DFT results

Formula	Symmetry	System	Functional	Remark	Result
ScCu2O4	I41/a	neutral Cu vacancy, 28-atom cell	PBEsol	-	near-Fermi-level density of states (DOS, window half-width ≈ 0.4 eV) 0.290 states/eV per atom; total spin moment m_s of the cell 0.000 Bohr magnetons; largest atomic spin magnetic moment 0.000 Bohr magnetons
FeGaV2	#40	(110) face, film thickness 9.3 Å	PBEsol	-	electron work function 4.4 eV
chalcopyrite BCuSe2	-	(110) face, film thickness 5.6 Å	LDA	-	calculated energy band gap 1.0 eV
Bi2CoHf4	#140	-	r2SCAN	-	heat of formation -0.3 eV atom⁻¹
Mg2AgAlS4	I-42m	-	PBEsol	-	m_h* (harmonic average over directions) 1.796 m_0; shear modulus (VRH average) 19.46 GPa; Young's modulus E in the Hill approximation 53.05 GPa; stiffness matrix element C11 81.39 GPa; stiffness matrix element C12 58.11 GPa
BaLa3	-	(11-20) slab, ≈11 Å thick, Ba → Eu substitution at the outermost Ba sites	PBEsol	-	near-Fermi-level density of states (DOS, window half-width ≈ 0.2 eV) 1.723 states/eV per atom; near-E_F spin polarization 1.97 %; largest atomic spin magnetic moment 7.165 Bohr magnetons
AlGa3In4Se8	#111	neutral V_In, 32-atom cell, μ_i = μ_i(pure element)	r2SCAN	doubtful: a reported test of magnetic order or of stability may not show what is said of it	formation energy E_f 1.3 eV
Mn2SiW	#225	-	PET-OMat-S (machine-learned potential)	-	frequency of the lowest Γ-point optical mode (negative values denote imaginary frequencies) 178.9 cm-1
Mg4Pt3	R-3m	(0001) surface, 21.2 Å film	r2SCAN	-	surface energy 1.0 J/m²
orthorhombic AISe	-	(010) face, film thickness 8.5 Å	HSEsol	-	E_vac − E_VBM 6.2 eV
Ag2Au3In4	#156	(11-20) face, film thickness 9.0 Å	WC	-	electron work function 4.3 eV
MgTe3Zn2	#119	(100) face, film thickness 8.7 Å	HISS	-	calculated energy band gap 3.2 eV